Within r²SCAN, La2InSi2 (space group P4/mbm) is found to have a near-Fermi-level density of states (DOS, window half-width ≈ 0.4 eV) of 0.439 states/eV per atom.
Within r2SCAN-L, hexagonal Ba5Cd6 (space group No. 187) is found to have a near-Fermi-level density of states (DOS, window half-width ≈ 0.4 eV) of 0.919 states/eV per atom.
V substituting for Ni in L10 NiPt (space group P4/mmm) (1 in 16) was studied in r²SCAN (remark: doubtful), where its near-Fermi-level density of states (DOS, window half-width ≈ 0.4 eV) equals 1.020 states/eV per atom, its spin polarisation of the electronic states near the Fermi level equals -58.83 %, its total spin magnetic moment of the cell equals 17.48 Bohr magnetons and its largest on-site spin moment equals 1.143 Bohr magnetons.
The Pb(As) defect in a sheet of SnAsTe3 (1 in every 7 substituted) was studied in r2SCAN+SOC (remark: doubtful: the cells may differ in a second way, such as a distortion that only some of them made, so their differences needn't come from the stated change), where its near-Fermi-level density of states (DOS, window half-width ≈ 0.4 eV) equals 0.411 states/eV per atom.
The neutral V(O) defect in cubic Ba3MgO (space group No. 221) (calculated in a cell of 40 atoms) was studied in HSE, where its near-Fermi-level density of states (DOS, window half-width ≈ 0.4 eV) equals 0.842 states/eV per atom.
B substituting for P (site 2 of 2) in Ta5As2P3 (space group P-6m2) (1 in 9) was studied in r2SCAN+SOC, where its near-Fermi-level density of states (DOS, window half-width ≈ 0.4 eV) equals 0.350 states/eV per atom.
Within r2SCAN+D3(BJ), hexagonal NbS2 (space group No. 187) is found to have a near-Fermi-level density of states (DOS, window half-width ≈ 0.4 eV) of 0.700 states/eV per atom.
Within r²SCAN, the B(C) defect in orthorhombic Mo2C (space group No. 60) (1 in every 8 substituted) is found to have a near-Fermi-level density of states (DOS, window half-width ≈ 0.4 eV) of 0.534 states/eV per atom.
A15 Nb3Al was studied in WC, where its near-Fermi-level density of states (DOS, window half-width ≈ 0.4 eV) equals 1.272 states/eV per atom.
The neutral V(N) defect (site 1 of 2) in rhombohedral Ti8CN4 (space group No. 166) (calculated in a cell of 26 atoms) was studied in r2SCAN+D3(BJ), where its near-Fermi-level density of states (DOS, window half-width ≈ 0.4 eV) equals 0.599 states/eV per atom.
Within WC, Y substituting for In (6-fold site) in Ni2In3 (space group P-3m1) (5.56% Y) is found to have a near-Fermi-level density of states (DOS, window half-width ≈ 0.4 eV) of 0.360 states/eV per atom.
Within HSE12, Sb substituting for Sn in HfPd9Sn2 (space group P4/mmm) (1 in 4) is found to have a near-Fermi-level density of states (DOS, window half-width ≈ 0.4 eV) of 0.188 states/eV per atom.
Within r²SCAN, ScNi4Ga (space group F-43m) is found to have a near-Fermi-level density of states (DOS, window half-width ≈ 0.4 eV) of 0.730 states/eV per atom.
Within optB86b-vdW, tetragonal Pt2Si (space group No. 139) (remark: doubtful) is found to have a near-Fermi-level density of states (DOS, window half-width ≈ 0.4 eV) of 0.275 states/eV per atom.
A neutral Pd-on-Ag antisite in ScPd2Ag (space group P4/mmm) (32-atom cell) was studied in r²SCAN, where its near-Fermi-level density of states (DOS, window half-width ≈ 0.4 eV) equals 0.140 states/eV per atom.
Within BEEF-vdW, the neutral H(i) defect in tetragonal VW7 (space group No. 123) (calculated in a cell of 32 atoms) is found to have a near-Fermi-level density of states (DOS, window half-width ≈ 0.4 eV) of 0.421 states/eV per atom.
Within GGA-PBEsol, the Si(As) defect (next to 6 Rh and 3 Sc) in trigonal ScRhAs (space group No. 157) (1 in every 9 substituted) is found to have a near-Fermi-level density of states (DOS, window half-width ≈ 0.4 eV) of 0.622 states/eV per atom.
Within r2SCAN+SOC, the neutral C(i) defect in cubic TaIr7 (space group No. 225) (calculated in a cell of 32 atoms) is found to have a near-Fermi-level density of states (DOS, window half-width ≈ 0.4 eV) of 0.670 states/eV per atom.
The Pb(Y) defect in cubic YB6 (space group No. 221) (1 in every 8 substituted) was studied in GGA-PBEsol, where its near-Fermi-level density of states (DOS, window half-width ≈ 0.4 eV) equals 0.124 states/eV per atom.
The Rh(Pt) defect (next to 10 Pt and 2 Ru) in tetragonal RuPt8 (space group No. 139) (1 in every 24 substituted) was studied in HSE, where its near-Fermi-level density of states (DOS, window half-width ≈ 0.4 eV) equals 1.079 states/eV per atom.
A neutral Co vacancy (site 1 of 6) in Ta2NbMoCo12 (space group C2) (32-atom cell) was studied in HSE, where its near-Fermi-level density of states (DOS, window half-width ≈ 0.4 eV) equals 0.458 states/eV per atom.
Ga substituting for Al (site 2 of 5) in La2AuAl7 (space group P4mm) (1 in 28) was studied in r²SCAN, where its near-Fermi-level density of states (DOS, window half-width ≈ 0.4 eV) equals 0.352 states/eV per atom.
The neutral V(Ge) defect in trigonal GaGeSb (space group No. 164) (calculated in a cell of 24 atoms) was studied in GGA-PBEsol, where its near-Fermi-level density of states (DOS, window half-width ≈ 0.4 eV) equals 0.290 states/eV per atom.
Within HSE12, monoclinic Ta4MoSSe9 (space group No. 8) is found to have a near-Fermi-level density of states (DOS, window half-width ≈ 0.4 eV) of 0.410 states/eV per atom.